Calculated properties

C4TaV2W in #25 | r2SCAN | electronic density of states near the Fermi level (within about 0.2 eV) 0.456 states/eV per atom